Calculated properties

Q: What does ωB97M-V/SMD//B3LYP-D4 with 12 explicit outer waters give for the reaction [Ce(H2O)8]³⁺ + CH4N2O ⇌ [Ce(CH4N2O)(H2O)7]³⁺ + H2O in aqueous solution (ligand, in any protonation state: urea) (remark: this method missed its lab check; the method's mean absolute error on like measurements is 2.5 log units)?
A: The base-10 logarithm of the binding constant K at 25 °C is 1.9 and the standard molar Gibbs energy of reaction at 25 °C is -10.9 kJ/mol.